Calculations on CsCl-type MgO (at a pressure of 12 GPa) with DFT (PBEsol) yield an effective mass of electrons of 0.31 m0.